| crystal | system | theory | remark | result |
|---|---|---|---|---|
| a regular Al-O bond near the interface of amorphous Al2O3 on SnO(001) | 0.4 Å into the amorphous Al2O3 from interface 1, total charge 0, reaction: Al-O + HF → Al-F + H-O | RPBE | one path at one site in one model; the bonds that change differ from those named; an end point may not be fully relaxed; may include a change elsewhere in the stack; more than one step, with one saddle converged; HSE06 and r2SCAN have different tops; not checked against measurements | energy at the top of the minimum-energy path relative to the unreacted neutral site and isolated HF 1.49 eV |
| one F atom replacing one O atom in a-InGaZnO<sub>4</sub> cooled at a rate of 3 K ps⁻¹ | site-averaged, E<sub>F</sub> at the CBM, relative to ½F<sub>2</sub> and ½O<sub>2</sub> | DD-PBE0 | a learned potential made the glass; not checked against measurements; some sites trap no further electrons | formation energy in charge state +1 -0.37 eV |
| Br-modified Al(110) (17.8 Br nm⁻² added to the bare surface) | recoil ejection of Br from the surface, 0.90 nm² slab at 0 K, outermost Br with 1 bond to substrate Al, launched at 5.424 eV along the outward normal, single run | r²SCAN molecular dynamics | - | ΔPE at 168.86 fs 3.07 eV; ΔPE at 200.03 fs 3.19 eV; ΔPE at 261.52 fs 2.37 eV; ΔPE at 292.68 fs 2.86 eV |
| C interstitial near the Al<sub>2</sub>O<sub>3</sub>/4H-SiC(0001) interface | a-Al<sub>2</sub>O<sub>3</sub>/4H-SiC(000-1) C-face, interface 2, 4.4 Å into the a-Al<sub>2</sub>O<sub>3</sub>, q = +2: 1 Al + 2 O neighbours, q = -2: 3 Al + 1 O neighbours | HSE06 | one site in one model; a metastable level; includes a wider rearrangement of the stack; not converged with the cell's size; this method missed its lab check; includes rebonding | total mass-weighted displacement, +1/0 22.3 amu^½ Å |